- GeZr2TiO8 (space group P-4m2), on the lattice of HfZr2TiO8: DFT (PBE) hole effective mass (harmonic mean over directions) 1.895 m0
- SnGeSb4Te8, sheet: DFT-LDA hole effective mass (harmonic mean over directions) 0.334 m0